r2SCANh gives the (010) surface of Li$_{2}$VO$_{3}$ (lithium vanadium oxide) (Cc) (12.7 Å slab) a magnetic moment of 0.17 μB/atom.